DFT results

| Formula | Symmetry | Theory | Result |
|---|---|---|---|
| Zr4CAs2N | P-3m1 | r2SCAN meta-GGA | nearest neighbours (Zr–N) 2.34 Å; nearest neighbours (Zr–C) 2.36 Å; nearest neighbours (Zr–As) 2.73 Å |
| MnCu5 | C2/m | r2SCAN meta-GGA | nearest neighbours (Cu–Cu) 2.54 Å; nearest neighbours (Mn–Cu) 2.56 Å |